At the r2SCAN meta-GGA level, Ba8AgTa7O16N8 (space group P4mm, tetragonal) shows a net spin moment of 0.10 μB/atom.

At the r2SCAN meta-GGA level, Sr5Fe5O14 (space group C2/m, monoclinic) shows a net spin moment of 0.00 μB/atom.

At the r2SCAN meta-GGA level, CuScS2 (space group Pnma) shows a net spin moment of 0.00 μB/atom.

At the r2SCAN+U level, Na2MnSnO4 (space group P2/m, monoclinic) shows a net spin moment of 0.00 μB/atom.

According to HSE06 hybrid DFT, CuHgInTe3 (space group Cm, monoclinic) has a net spin moment of 0.00 μB/atom.

According to HSE06 hybrid DFT, corundum-type Mg4Ta2O9 has a net spin moment of 0.00 μB/atom.

According to r2SCAN meta-GGA, Sc3MgIr4 (space group Im-3m) has a net spin moment of 0.00 μB/atom.

According to r2SCAN meta-GGA, ordered Ta0.1875Nb0.8125 (space group Amm2, orthorhombic) has a net spin moment of 0.00 μB/atom.

According to r2SCAN meta-GGA, Ca2Au9Zn3 (space group C2/c, monoclinic) has a net spin moment of 0.00 μB/atom.

At the r2SCAN meta-GGA level, YZrIn6 (space group P4/mmm) shows a net spin moment of 0.00 μB/atom.

According to r2SCAN+rVV10, Li3CeBi2 (space group P-3m1, trigonal) has a net spin moment of 0.00 μB/atom.

According to r2SCAN0, Mg8Sc15AlO32 (space group R-3m, rhombohedral) has a net spin moment of 0.00 μB/atom.

According to r2SCAN+rVV10, rock-salt GaN (space group Fm-3m) has a net spin moment of 0.00 μB/atom.

At the r2SCAN+rVV10 level, HfTeSe4 (space group P2/m) shows a net spin moment of 0.00 μB/atom.

At the r2SCAN+rVV10 level, Na4AgCl5 (space group Immm, orthorhombic) shows a net spin moment of 0.00 μB/atom.

According to r2SCAN meta-GGA, Co4Al3Ge (space group Im-3m, cubic) has a net spin moment of 0.00 μB/atom.